Computed values

compound	space group	system	method	result	expt.
Cs3RbTe3S3	P1	-	r²SCAN+rVV10	pressure dependence of the mean index of refraction d⟨n⟩/dP 119.13 10⁻³ per GPa; largest stress-optical coefficient 154.06 per TPa; maximum acousto-optic figure of merit M_2 for longitudinal waves 1182.16 10⁻¹⁵ s³/kg; max. Brillouin FOM (n⁷p²/ρv) 8403 10⁻⁹ m² s/kg	-
SrTa2Si4O14	Amm2	-	DFT (r2SCAN)	calculated bandgap energy 4.6 eV	-
Ta-Cu compound Ta3Cu	Pm-3n	-	DFT (r2SCAN)	calculated density 15.19 g/cc; formation energy ΔE_cp relative to the most competing phases 121 meV/atom; atomisation energy per atom 6.83 eV per atom; Fermi-level density of states 1.26 per eV per atom	-
ordered In0.5Ga0.5As	I-42d	temperature: 300	Boltzmann equation in PET-MAD, on a structure that the potential relaxed and DFT didn't	average lattice thermal conductivity at room temperature from the Boltzmann transport equation with a machine-learned potential 15.78 W/m-K; lattice thermal conductivity (LTC) along the highest-LTC direction, MLFF-based BTE, 300 K 16.28 W/m-K; smallest principal value of the MLIP-based BTE lattice thermal conductivity tensor at room temperature 14.79 W/m-K; anisotropy factor κ_lat(max)/κ_lat(min) at room temperature from the BTE with MLIP force constants 1.10; mean lattice contribution to the thermal conductivity at room temperature with all elements monoisotopic (Boltzmann equation, machine-learnt potential) 15.84 W/m-K; mean relative phonon linewidth at room temperature (BTE, machine-learning potential) 0.82 %	In0.5Ga0.5As (alloy, F-43m): thermal conductivity 0.05 W/(cm K) (polycrystal, lattice part, minimum of the alloy series)
In4SbTe3	Pm-3m	-	DFT (r2SCAN)	ratio of the second-largest to the largest principal plasma energy 1; flat-surface absorptance averaged over the solar spectrum 42 %; T_vis (daylight, 10 nm thick film) 23 %; plasmonic figure of merit −ε′/ε″ at 633 nm 0.00; R(633 nm) 49 %; absolute reflectance anisotropy between polarizations at 633 nm 0 points	-
hexagonal Sb2Te	-	(01-13) surface	r²SCAN+rVV10	surface formation energy 0.5 J/m²	-
Na2Cu2SeS	Pmmn	-	r²SCAN+rVV10	calculated density 4.27 g/cc; formation energy ΔE_cp relative to the most competing phases 31 meV/atom; atomisation energy per atom 3.47 eV per atom	-
aluminum tantalate	Cmmm	-	DFT (r2SCAN)	calculated density 7.29 g/cc; formation energy ΔE_cp relative to the most competing phases 57 meV/atom; atomisation energy per atom 6.97 eV per atom	AlTaO4 (alumotantite, Pbcn): density 7.47 g/cm³
iron palladium	P4/nmm	(101) surface	DFT (r2SCAN)	surface formation energy 1.9 J/m²	-
Fe-Co-Ni-Ga compound FeCoNiGa	F-43m	-	DFT (r2SCAN)	shear modulus μ 80 GPa; Young's modulus 210 GPa	-
calcium stannate	R-3	carriers: electrons	a thermal average over PBEsol's bands (fitted to HSE06's)	electron conductivity effective mass (HSE06) 0.395 m0	-
ZnAl2TiN4 (zinc aluminum titanium nitride)	Pc	-	DFT (r2SCAN)	calculated bandgap energy 3.4 eV	-